[RPBE at r2SCAN's lattice] rhombohedral LaAlO3 in R-3c, Si on Al's site next to a vacancy of Al, charge -2, C1 symmetry: mean distance from Si to 2 O neighbours (for the defect's Si) = 1.758 Å